At the DFT (PBEsol) level, YRh2Zn4 (P42/mnm) shows a lowest ω_opt(Γ) (< 0 if imaginary) of 42.44 cm⁻¹.
At the DFT (LDA) level, bismuth replacing lead (BiPb) (7-fold site) in TiZr2Pb3O9 (Cm) (1 in 9) (remark: doubtful: it includes the strain energy of another functional's geometry) shows an energy of substitution of 1.88 eV.
According to SevenNet-0 (machine-learned potential), the (101) facet of Co3Si (I4/mcm) (8.0 Å film) (remark: doubtful) has a surface formation energy of 1.55 J m⁻².
According to DFT (r2SCAN), sulfur replacing selenium (SSe) (site 1 of 2) in SnLa6P2Se3 (P-1) (1 in 9) has a mean density of states in a window of roughly ±0.4 eV centred on EF of 0.360 states/eV per atom.
According to DFT (PBEsol), the (110) facet of Co4Fe5 (I4/mmm) (17.8 Å film) has a surface formation energy of 2.72 J m⁻².
At the DFT (r2SCAN) level, the (010) surface of CdZnS2 (Cm) (7.9 Å film) shows a valence band maximum below the vacuum level of 6.27 eV.
At the vdW-DF3-opt2 level, the (100) facet of ZnLiKTe2 (I-4m2) (17.3 Å film) shows a calculated smallest direct gap of 1.166 eV.
At the MACE-MPA-0 (machine-learned potential) level, ordered Sr2ZnSb1.5P0.5 (Cm) shows a G_VRH of 18.39 GPa, a Young's modulus E in the Hill approximation of 47.37 GPa, a highest phonon frequency at q = 0 for the cell used in the calculation of 222.1 cm⁻¹, a Sr2ZnSb2–Sr2ZnP2 mixing energy (Ibam endmembers as reference) of 21.13 meV per atom, a VRH Poisson's ratio of 0.288 and a longitudinal sound velocity vl (polycrystalline) of 3.606 km s⁻¹.
According to DFT (r2SCAN), the (100) facet of Cr8N (P4_2/mnm) (4.1 Å film) has a surface formation energy of 3.30 J m⁻².
According to OFR2, AgPd (P-6m2) has a mean density of states in a window of roughly ±0.2 eV centred on EF of 0.467 states/eV per atom and a mean Fermi speed of 6.591 10⁵ m/s.
According to DFT (PBEsol), the (11-20) facet of Cu2MgCaP2 (P-3m1) (3.9 Å film) has an E_vac − E_CBM of 3.72 eV.
According to DFT (LDA), Al5RhIr4 (P4/mmm) has a mean density of states in a window of roughly ±0.2 eV centred on EF of 0.252 states/eV per atom.
At the hybrid DFT (HSE06) level, a neutral fluorine-site vacancy (VF) (3-fold site) in Cs2SbOF5 (I4mm) (36-atom cell) shows a calculated occupied-unoccupied gap of 2.337 eV, a net μ_spin per cell of 1 Bohr magnetons and a largest on-site spin moment of 0.326 Bohr magnetons.
At the r2SCAN+D3(BJ)-ATM level, a freestanding sheet of ordered W0.25Mo0.75SeTe (remark: doubtful) shows a valence band maximum below the vacuum level of 5.66 eV.
According to hybrid DFT (HSE06), Ge11Si (C2) has a calculated maximum bandgap in the neighbourhood of the Fermi energy of 0.782 eV and a calculated occupied-unoccupied gap of 0.782 eV.
At the DFT (PBEsol) level, the (100) facet of GaNiPdMn (I-4m2) (7.6 Å film) shows a mean density of states in a window of roughly ±0.2 eV centred on EF of 0.625 states/eV per atom, a spin polarization near the Fermi level of -2.57 % and a largest on-site spin moment of 4.034 Bohr magnetons.